First-principles data

Crystal, Symmetry, Theory, Result, expt.
Na2NbF6, P42/mnm, r2SCAN, density 3.27 g/cm³; energy above competing phases 8 meV/atom; cohesive energy 4.75 eV/atom, -
SrSn3S4, Pm, r²SCAN+rVV10, density 4.77 g/cm³; energy above competing phases 32 meV/atom; cohesive energy 4.07 eV/atom, -
Pb₂HgSb₂, "I4/mmm, no. 139", r²SCAN+rVV10, density 8.17 g/cm³; energy above competing phases 127 meV/atom; cohesive energy 2.41 eV/atom; states at Fermi level 0.12 per eV per atom, -
In₂Th₃C, "P4₁32, no. 213", r2SCAN, density 10.44 g/cm³; energy above competing phases 73 meV/atom; cohesive energy 5.40 eV/atom; states at Fermi level 1.00 per eV per atom, -
GaHf₃O, "Cmcm, no. 63", r2SCAN, density 12.71 g/cm³; energy above competing phases 55 meV/atom; cohesive energy 6.32 eV/atom; states at Fermi level 0.44 per eV per atom, -
Ti₂ON, "R-3m, no. 166", r2SCAN, density 5.39 g/cm³; energy above competing phases 39 meV/atom; cohesive energy 6.58 eV/atom; states at Fermi level 0.41 per eV per atom, -
petzite (AuAg₃Te₂), -, r2SCAN, density 8.98 g/cm³; energy above competing phases 1 meV/atom; cohesive energy 2.86 eV/atom, "density = 9.214 g/cm³ (petzite, X-ray)"
TiBaN₂, "P4/nmm, no. 129", r2SCAN, density 5.55 g/cm³; energy above competing phases -117 meV/atom; cohesive energy 5.60 eV/atom, -
Mo₂TiC₂, "C2/c, no. 15", r2SCAN, density 7.49 g/cm³; energy above competing phases 105 meV/atom; cohesive energy 6.64 eV/atom; states at Fermi level 0.42 per eV per atom, -
SrCr₃P₄O₁₄, "P2₁/c, no. 14", r²SCAN+U, density 3.60 g/cm³; energy above competing phases 42 meV/atom, -
InYN₂, "Pna2₁, no. 33", r2SCAN, density 5.76 g/cm³; energy above competing phases 121 meV/atom; cohesive energy 4.93 eV/atom, -
AuCa₃N, "Pm-3m, no. 221", r2SCAN, density 4.96 g/cm³; energy above competing phases 34 meV/atom; cohesive energy 3.74 eV/atom; states at Fermi level 0.49 per eV per atom, -
NaBaSbS3, P21/c, r2SCAN, density 3.79 g/cm³; energy above competing phases -19 meV/atom; cohesive energy 3.79 eV/atom, -
VLiSi₂O₆ pyroxene, -, r²SCAN+U, density 3.36 g/cm³; energy above competing phases -14 meV/atom, -
GaAg₂BO₄, "I-4, no. 82", r²SCAN+rVV10, density 6.73 g/cm³; energy above competing phases 75 meV/atom; cohesive energy 4.90 eV/atom, -
Al₅CuTi₂, "Pbam, no. 55", r2SCAN, density 4.10 g/cm³; energy above competing phases -35 meV/atom; cohesive energy 4.36 eV/atom; states at Fermi level 0.32 per eV per atom, -
In₆Ni₃La, "Pmmn, no. 59", r2SCAN, density 8.29 g/cm³; energy above competing phases 13 meV/atom; cohesive energy 3.59 eV/atom; states at Fermi level 0.42 per eV per atom, -
In₃Zr₅Mg, "P6₃/mcm, no. 193", r2SCAN, density 6.86 g/cm³; energy above competing phases 8 meV/atom; cohesive energy 4.48 eV/atom; states at Fermi level 0.74 per eV per atom, -
ilmenite-type zinc metastannate, -, rev-vdW-DF2, density 6.63 g/cm³; energy above competing phases 47 meV/atom, -
InGe₂SbTe₅, "P3m1, no. 156", r²SCAN+rVV10, density 6.33 g/cm³; energy above competing phases 48 meV/atom; cohesive energy 3.04 eV/atom; states at Fermi level 0.33 per eV per atom, "InGe2SbTe5 (trigonal, P-3m1): density = 6.4356 g/cm³ (X-ray density from lattice parameters)"
ScO₂ (scandium dioxide), "C2/m, no. 12", r2SCAN, density 4.04 g/cm³; energy above competing phases 78 meV/atom; cohesive energy 6.36 eV/atom, -
La₂OS₂, "P2₁/c, no. 14", r2SCAN, density 5.22 g/cm³; energy above competing phases -2 meV/atom; cohesive energy 6.32 eV/atom, -
AgBi2Se3Cl, C2/m, r²SCAN+rVV10, density 7.04 g/cm³; energy above competing phases 32 meV/atom; cohesive energy 3.04 eV/atom, -
Al₂DySi₂, "P-3m1, no. 164", r2SCAN, density 4.55 g/cm³; energy above competing phases -6 meV/atom; states at Fermi level 0.30 per eV per atom, -